First-principles data

formula & space group & theory & volume [A^3/atom] \\
\hline
AsNbO4 & Cmcm & GGA-PBE & 13.8 \\